PBEsol gives Ga1 S1 Te1 Tl1 (space group Pm) a calculated band gap of 0.27 eV.
PBEsol predicts that Heusler MgNi2In has a density of 7.509 g/cm³, a mean distance to the nearest neighbour of 2.641 Å, a lattice constant a of 6.099 Å and a mean distance from the Ni site to its 8 nearest neighbours of 2.641 Å. Experimentally, MgNi2In (Fm-3m) has a = 6.167 Å (Cu2MnAl type).